DFT results

formula & symmetry & method & magnetic moment [μB/atom] \\
\hline
Re$_{2}$MgN$_{4}$ & Pbcn & DFT-r2SCAN & 0.0 \\
Au$_{2}$PtBaCs & Cmcm & DFT-r2SCAN & 0.0 \\
Ag2Te2O7 & Imma & DFT-r2SCAN & 0.0 \\
BiYO$_{3}$ & R$\bar{3}$ & DFT-r2SCAN & 0.0 \\